Within r2SCAN, an In atom (neighbours O at 2.06, 2.14, 2.16, 2.18, 2.29 and 2.42 Å; nearest metal Ga at 3.08 Å; 3.84 Å from the defect) at an O vacancy holding one H (charge 0; as H on metal; the missing O was bonded to 2 In, 1 Ga and 1 Zn; nearest metals In at 2.0 Å, Zn at 2.2 Å, Ga at 2.4 Å, In at 2.9 Å and Ga at 3.5 Å) in amorphous InGaZnO_x (In/Ga/Zn molar ratio 2/3/1) (remark: not checked against measurements; a learned potential made the glass; it may ionize in a larger cell; this method's Ga and In couplings were 30 to 70% too small in two measured radicals; the isotropic part lacks core polarization; this form is never the stable one in HSE06) is found to have an isotropic ¹¹⁵In hyperfine coupling of 54.1 MHz, a principal ¹¹⁵In hyperfine value (smallest in size) of 50.3 MHz, a principal ¹¹⁵In hyperfine value (middle in size) of 50.8 MHz and a principal ¹¹⁵In hyperfine value (largest in size) of 61.0 MHz.
An In atom (neighbours O at 2.05, 2.06, 2.10, 2.21 and 2.22 Å; nearest metal Ga at 3.30 Å; 6.01 Å from the defect) at an O vacancy holding one H (charge 0; as H on metal; the missing O was bonded to 2 In and 1 Ga; nearest metals In at 2.0 Å, In at 2.1 Å, Ga at 2.2 Å, Ga at 3.4 Å and In at 3.5 Å) in amorphous InGaZnO4 (cooled at 270 K/ps) was studied in HSE06 on r²SCAN geometries (remark: not checked against measurements; a learned potential made the glass; the structure isn't a minimum in HSE06; this method's Ga and In couplings were 30 to 70% too small in two measured radicals; the isotropic part lacks core polarization; this form is never the stable one in HSE06), where its isotropic ¹¹⁵In hyperfine coupling equals 21.6 MHz, its principal ¹¹⁵In hyperfine value (smallest in size) equals 18.6 MHz, its principal ¹¹⁵In hyperfine value (middle in size) equals 19.3 MHz and its principal ¹¹⁵In hyperfine value (largest in size) equals 27.0 MHz.